Simulation summary

Formula & Space group & Theory & States at the Fermi level per eV per atom of its element (W 5d) & States at the Fermi level per eV per atom of its element (Re 5d) \\
\hline
Be₈Re₃W & P3m1 & r²SCAN & 0.47 & 0.57 \\